ordered In0.75Ga0.25Sb [No. 5] was studied in mBEEF, where its density of states within about 0.4 eV of the Fermi energy equals 0.424 states/eV per atom.
VTa8N9 [No. 9] (intermediate defect pair) was studied in r2SCAN, where its density of states within about 0.4 eV of the Fermi energy equals 0.053 states/eV per atom.
ScZrBi [I4/mmm] was studied in r2SCAN, where its density of states within about 0.4 eV of the Fermi energy equals 0.921 states/eV per atom.
A Mn-for-vanadium substitution (site 6 of 6) in V2MgO4 [No. 156] (1 in every 12 substituted) was studied in r2SCAN+SOC, where its density of states within about 0.4 eV of the Fermi energy equals 0.390 states/eV per atom, its total spin moment per cell equals 26 μ_B, its highest spin moment of any atom equals 4.388 μ_B and its highest atom-resolved orbital moment m_L in absolute value equals 0.045 μ_B.
Within WC, neutral antisite Ge on the vanadium sublattice in VTi2Ge2 [No. 127] (periodic cell with 30 atoms) is found to have a density of states within about 0.4 eV of the Fermi energy of 0.626 states/eV per atom.
PtNiCu6 [C2/m] was studied in PBEsol, where its density of states within about 0.4 eV of the Fermi energy equals 0.542 states/eV per atom.
Pt2RuO6 [No. 162] was studied in rVV10, where its density of states within about 0.4 eV of the Fermi energy equals 0.396 states/eV per atom, its spin polarisation near the Fermi level equals -69.41 %, its G_Hill equals 44.68 GPa, its E_VRH equals 113.7 GPa, its stiffness matrix element C11 equals 313.9 GPa and its stiffness matrix element C12 equals 110.6 GPa.
A neutral missing Mo atom (next to 2 Ti) in Ir2Mo5Ti [No. 115] (periodic cell with 32 atoms) was studied in PBEsol, where its density of states within about 0.4 eV of the Fermi energy equals 1.003 states/eV per atom.